* MnH2P4O12 in No. 14: r2SCAN+U shifted to the HSE06 gap refractive index at 589 nm in a direction 32° from the a axis 1.57, n (λ = 589 nm, E at 30° to c) 1.58, RI at 589 nm (along b) 1.62
* tetragonal Cs$_2$TaI$_2$Cl$_4$ in I4/mmm, tetragonal: r2SCAN+rVV10 shifted to the HSE06 gap ordinary index n$_o$ at 589 nm (E ⊥ c) 1.82, refractive index n$_c$ at 589 nm 1.89
* trigonal Tl$_2$IrF$_6$ in P$\bar{3}$m1, trigonal: r2SCAN shifted to the HSE06 gap ordinary index n$_o$ at 589 nm (E ⊥ c) 1.75, refractive index n$_c$ at 589 nm 1.86
* monoclinic Pm$_2$TbHoN$_4$ in P2/m, monoclinic: r2SCAN shifted to the HSE06 gap refractive index at 589 nm nearly normal to the ab plane 2.78, refractive index at 589 nm in a direction 7° from the a axis 2.79, RI at 589 nm (along b) 2.79
* monoclinic CdGe$_5$Br$_{12}$ in C2/m, monoclinic: r2SCAN+rVV10 shifted to the HSE06 gap refractive index along c* at a wavelength of 589 nm 2.44, RI at 589 nm (along b) 2.55, index of refraction along a at a wavelength of 589 nm 2.55
* orthorhombic FrRbAs$_3$ in Fmmm, orthorhombic: r2SCAN+rVV10 shifted to the HSE06 gap index of refraction along a at a wavelength of 589 nm 1.68, RI at 589 nm (along b) 1.99, refractive index n$_c$ at 589 nm 0.85
* orthorhombic Ba$_2$Mg$_2$B$_2$TeO$_{10}$ in Cmce, orthorhombic: r2SCAN shifted to the HSE06 gap index of refraction along a at a wavelength of 589 nm 1.78, RI at 589 nm (along b) 1.81, refractive index n$_c$ at 589 nm 1.81
* monoclinic CuTcBr$_6$ in C2/m, monoclinic: r2SCAN+rVV10 shifted to the HSE06 gap RI at 589 nm (along b) 1.89, n (λ = 589 nm, E at 17° to c) 2.64, refractive index at 589 nm in a direction 41° from the a axis 3.72
* monoclinic Sr$_2$(Cl$_2$)(SeO$_4$)$_2$ in C2/m, monoclinic: r2SCAN shifted to the HSE06 gap RI at 589 nm (along b) 1.57, refractive index n at 589 nm for polarisation normal to (100) 1.60, refractive index n$_c$ at 589 nm 1.69
* trigonal RbCuMn$_2$Cl$_8$ in P$\bar{3}$, trigonal: r2SCAN+U+rVV10 shifted to the HSE06 gap ordinary index n$_o$ at 589 nm (E ⊥ c) 1.54, refractive index n$_c$ at 589 nm 1.48
* monoclinic CaYO$_2$Cl in C2/m, monoclinic: r2SCAN shifted to the HSE06 gap n (λ = 589 nm, E at 28° to c) 1.79, refractive index at 589 nm in a direction 19° from the a axis 1.82, RI at 589 nm (along b) 1.82
* triclinic PoCl$_6$F$_2$ in P$\bar{1}$, triclinic: r2SCAN shifted to the HSE06 gap with spin–orbit coupling refractive index at 589 nm in a direction 4° from the a axis 1.80, n (λ = 589 nm, E at 37° to c) 2.49, index of refraction at 50° to the b-axis for a wavelength of 589 nm 2.69
* monoclinic Ac(CN$_2$)Cl in P2$_1$/m, monoclinic: r2SCAN shifted to the HSE06 gap refractive index at 589 nm nearly normal to the ab plane 1.89, RI at 589 nm (along b) 1.90, refractive index at 589 nm in a direction 9° from the a axis 2.32
* orthorhombic ordered Mg$_{0.5}$Cd$_{0.5}$S in Pmn2$_1$, orthorhombic: r2SCAN shifted to the HSE06 gap index of refraction along a at a wavelength of 589 nm 2.30, RI at 589 nm (along b) 2.40, refractive index n$_c$ at 589 nm 2.40
* monoclinic LiAg$_2$IrF$_8$ in P2/m, monoclinic: r2SCAN+rVV10 shifted to the HSE06 gap RI at 589 nm (along b) 0.61, refractive index at 589 nm in a direction 49° from the a axis 0.98, n (λ = 589 nm, E at 41° to c) 1.24
* monoclinic Sr$_2$N$_2$Br in C2/c, monoclinic: r2SCAN shifted to the HSE06 gap RI at 589 nm (along b) 1.97, n (λ = 589 nm, E at 6° to c) 1.88, refractive index at 589 nm nearly parallel to a* 2.21
* monoclinic Na$_5$PuO$_4$ in C2/m, monoclinic: r2SCAN shifted to the HSE06 gap refractive index at 589 nm in a direction 30° from the a axis 1.31, index of refraction at 3° to the b-axis for a wavelength of 589 nm 1.11, n (λ = 589 nm, E at 40° to c) 1.81
* monoclinic Li$_4$RhOsO$_6$ in C2, monoclinic: r2SCAN shifted to the HSE06 gap refractive index along c* at a wavelength of 589 nm 2.24, RI at 589 nm (along b) 2.56, index of refraction along a at a wavelength of 589 nm 2.57
* monoclinic C$_{18}$H$_{15}$BrO$_3$ in P2$_1$, monoclinic: r2SCAN+rVV10 shifted to the HSE06 gap n (λ = 589 nm, E at 43° to c) 1.76, RI at 589 nm (along b) 1.83, refractive index at 589 nm in a direction 32° from the a axis 1.89
* orthorhombic K$_2$MgCl$_3$F in Immm, orthorhombic: r2SCAN shifted to the HSE06 gap index of refraction along a at a wavelength of 589 nm 1.57, RI at 589 nm (along b) 1.62, refractive index n$_c$ at 589 nm 1.61
* trigonal YCu$_2$InO$_4$ in P$\bar{3}$m1, trigonal: r2SCAN shifted to the HSE06 gap ordinary index n$_o$ at 589 nm (E ⊥ c) 2.18, refractive index n$_c$ at 589 nm 2.00
* monoclinic BaSr(CN$_2$)I$_2$ in Cm, monoclinic: r2SCAN+rVV10 shifted to the HSE06 gap RI at 589 nm (along b) 1.88, n (λ = 589 nm, E at 20° to c) 1.91, refractive index at 589 nm in a direction 14° from the a axis 2.13
* HfO2 in Pmn21: r2SCAN shifted to the HSE06 gap index of refraction along a at a wavelength of 589 nm 2.15, RI at 589 nm (along b) 2.10, refractive index n$_c$ at 589 nm 2.13 [lab value: HfO2 (phase not stated): refractive index 1.95 (infrared)]
* orthorhombic CsBeMnS$_3$ in Cmcm, orthorhombic: r2SCAN shifted to the HSE06 gap index of refraction along a at a wavelength of 589 nm 3.44, RI at 589 nm (along b) 2.39, refractive index n$_c$ at 589 nm 2.53